We ran ωB97M-V//ωB97X-D3(BJ) on the BH2 + NH3⁺ product channel in the gas-phase dissociation of BH2(NH3)⁺ (remark: not checked against measurements) and found that its dissociation energy D_0 is 5.87 eV.
We ran DFT (r2SCAN) on a Ga atom (bonded to 4 O; 3.20 Å from the defect) at an O vacancy holding one H (charge +1; as H on metal; the missing O was bonded to 1 Ga and 3 Zn; nearest metals Ga at 1.8 Å, Zn at 1.9 Å, Zn at 2.9 Å, Zn at 3.1 Å and Ga at 3.3 Å) in amorphous InGaZnO4 (cooled at 3 K/ps) (remark: not checked against measurements; a learned potential made the glass; includes a lasting rearrangement of the glass; without the cell's charged background, about 0.2 eV higher per unit of positive charge; with the core hole its sign may differ) and found that its initial-state Ga 1s core-level shift (CLS) from the mean Ga binding energy in the defect-free film is 0.10 eV and its defect-induced initial-state shift in the Ga 1s binding energy of the same atom is -0.03 eV.